formula, symmetry, method, other spins edge below the valence band top [eV], other spins edge above the conduction band bottom [eV]
monoclinic YFeCrO5, P2_1/c, r²SCAN+U, 0.32, 1.66
KRuIO6, P312, r2SCAN, 0.75, 1.18
trigonal AgCoInF6, P-31c, r²SCAN+U, 0.02, 0.07
C10H24CoN2O16S2, P-1, r²SCAN+U+rVV10, 0.13, 0.00
orthorhombic In2ZrF11, Ibam, r2SCAN, 0.04, 4.39
monoclinic MnIn(BF4)F2, C2, r²SCAN+U, 0.24, 0.03
rhombohedral Tl2Zn3RuF12, R-3m, r2SCAN, 0.71, 1.82
trigonal NaCoInF6, P-31c, r²SCAN+U, 0.86, 0.02
rhombohedral Tl4Pu3TiS8, R-3m, r²SCAN+rVV10, 0.97, 0.37
inverse spinel NiMn2O4, Imma, r²SCAN+U, 0.17, 1.31
CdCr2SeS3, Imm2, r2SCAN, 0.06, 0.06
triclinic TiV15O24, P1, r²SCAN+U, 0.55, 0.28
triclinic C26H24Br2CoN4O8, P-1, r²SCAN+rVV10, 0.21, 0.01
monoclinic Rb3CeAc2S6, C2/m, r²SCAN+rVV10, 2.01, 0.05
triclinic Ni(UO2)2(PO4)2·12H2O, P-1, r²SCAN+U+rVV10, 0.21, 0.00
cubic Rb2KMnH6, Fm-3m, r2SCAN, 1.40, 0.16
monoclinic Pu2BrCl5, Pm, r²SCAN+U, 0.99, 1.68
monoclinic EuYGe2O7, C2, r2SCAN, 0.45, 3.69
trigonal NaAgRuF6, P-31c, r2SCAN, 0.51, 1.61
monoclinic Ca3EuN2I2, Pm, r2SCAN, 2.16, 0.19
double perovskite Ca2FeReO6, -, r²SCAN+U, 1.37, 0.48
triclinic C14H8CuN6O2, P-1, r²SCAN+rVV10, 0.72, 0.04
orthorhombic Ag2HgCdF8, F222, r2SCAN, 0.22, 1.21
LaMgFe2O6, P1, r²SCAN+U, 0.19, 0.87